Simulation summary

Formula & Space group & Case & Functional & Remark & Result \\
\hline
Zr2Fe3Si & P63/mmc & Hf substituting for Zr, 25% Hf & PBEsol & - & lattice parameter a 4.917 Å; lattice parameter c 7.905 Å; average bond length at the dopant site (16 nearest neighbors) 2.894 Å; change in average atomic volume -0.460 % \\
Ca3STe2 & P63/mmc & (10-10) surface, 3.7 Å film & sX-LDA & - & theoretical E_g 0.96 eV \\
α-molybdenum trioxide & No. 62 & Fe substituting for Mo (Fe_Mo), x_Fe = 25% & LDA & - & theoretical electronic gap between occupied and empty levels 0.000 eV \\
CsAuS2 & No. 127 & - & HSE06 & - & C44 8.73 GPa; Poisson's ratio ν_H in the Hill approximation 0.282; longitudinal sound velocity v_l (polycrystalline) 2.700 km s⁻¹; shear sound speed (polycrystalline) 1.488 km s⁻¹; θ_D from elastic constants 158.9 K \\
Pt5Al & No. 65 & Au substituting for Pt (Au_Pt) (site 1 of 3), 1 out of 30 & HSE06 & doubtful: it includes the strain energy of another functional's geometry & substitution energy 0.73 eV \\
La2Pt3HfGe4 & C222 & Sb substituting for Ge (site 1 of 3), 1 in 12 & r2SCAN+SOC & - & near-Fermi-level density of states (DOS, window half-width ≈ 0.4 eV) 0.344 states/eV per atom \\
lithium monophosphide & No. 14 & (010) face, 4.9-Å-thick slab & PBEsol & - & ionization potential 4.37 eV \\
WAlO4 & No. 65 & (010) face, 13.3-Å-thick slab & LDA & - & E_vac − E_F 5.53 eV \\
Ga5AlNP5 & Pm & - & HSE06 & - & theoretical width of the largest electronic gap close to E_F 1.055 eV; theoretical electronic gap between occupied and empty levels 1.055 eV \\
BaLaPd2Sb2 & P-3m1 & Pb substituting for Sb, 1 in 8 & r2SCAN+SOC & - & near-Fermi-level density of states (DOS, window half-width ≈ 0.4 eV) 0.412 states/eV per atom \\
Ag2AlGaCl2Br6 & No. 1 & - & PET-OMat-S (machine-learned potential) & - & arithmetic mean of the Voigt and Reuss shear moduli 2.84 GPa; modulus of elasticity (Hill average) 7.08 GPa; maximum zone-centre vibrational frequency of the computational cell 451.9 cm-1; mixing energy relative to AgGaClBr3 and AgAlClBr3 in the P1 structure 0.076 meV atom⁻¹; Poisson's ratio ν_H in the Hill approximation 0.248; longitudinal sound velocity v_l (polycrystalline) 1.593 km s⁻¹ \\
Ba2IrPtGe & No. 129 & - & r2SCAN & - & lattice parameter a 4.336 Å; lattice parameter c 15.29 Å \\
TiVO4 & No. 12 & (001) face, 12.3-Å-thick slab & HSE06 & - & magnetization M 0.17 μB per atom \\
AgIn2SbTe2 & No. 36 & (110) face, 13.7-Å-thick slab & r2SCAN & - & conduction band minimum below the vacuum level 3.98 eV \\
yttrium tantalate & No. 31 & (110) face, 9.7-Å-thick slab & HSE06 & doubtful: the cells may differ in a second way, such as a distortion that only some of them made, so their differences needn't come from the stated change & conduction band minimum below the vacuum level 1.99 eV \\
Ta2VPd9 & No. 123 & neutral N at an interstitial site (N_i), 24-atom simulation cell & HSE06 & not the ground state & net spin magnetic moment per cell 3.893 Bohr magnetons; highest spin magnetic moment among all atomic sites 1.641 Bohr magnetons \\